Simulation summary

When BaSnBi2 (Cmcm) is calculated with r²SCAN (remark: doubtful), the density of states within about 0.2 eV of the Fermi energy is 0.399 states/eV per atom. We ran HSE06 on Fe3Al4 (C2/m, No. 12) and found that its magnetization M is 0.93 μB/atom.